DFT results

beryllium telluride (#216), +1% uniaxial deformation along [001] by PET-MAD-S 1.6 (machine-learned potential) => lattice thermal conductivity (κ_xx + κ_yy + κ_zz)/3 at 300 K 73.38 W/(m·K), lattice contribution to the thermal conductivity normal to the c axis at 300 K 72.55 W/(m·K), κ_ph ∥ c at 300 K 75.03 W/(m·K), average lattice thermal conductivity of the isotopically pure crystal at 300 K 121.8 W/(m·K)
wurtzite ZnS (P63mc) by PET-OMat-S (machine-learned potential) => lattice thermal conductivity (κ_xx + κ_yy + κ_zz)/3 at 300 K 32.86 W/(m·K), lattice contribution to the thermal conductivity normal to the c axis at 300 K 32.38 W/(m·K), κ_ph ∥ c at 300 K 33.82 W/(m·K), average lattice thermal conductivity of the isotopically pure crystal at 300 K 36.11 W/(m·K) [observed: ZnS (F-43m): thermal conductivity = 27 W/(m K) (m-ZnS grade); ZnS (cubic, F-43m): thermal conductivity = 27 W/(m K) (single crystal, undoped); ZnS (wurtzite, P63mc): thermal conductivity = 27 W/(m K) (in the basal plane)]
Hg5SeTe4 (I-4m2) by DFT-PBEsol (remark: doubtful: two programs disagree under PBEsol) => lattice thermal conductivity (κ_xx + κ_yy + κ_zz)/3 at 300 K 0.817 W/(m·K), lattice contribution to the thermal conductivity normal to the c axis at 300 K 0.862 W/(m·K), average lattice thermal conductivity of the isotopically pure crystal at 300 K 0.819 W/(m·K) [observed: HgTe0.8Se0.2 (alloy, zincblende, F-43m): thermal conductivity = 0.66 W/(m K) (polycrystal, 293 K, lattice part)]
MgAgAs-type TiPtGe, at p = 6 GPa by PET-OMat-S (machine-learned potential) => lattice thermal conductivity (κ_xx + κ_yy + κ_zz)/3 at 300 K 26.07 W/(m·K), average lattice thermal conductivity of the isotopically pure crystal at 300 K 26.84 W/(m·K)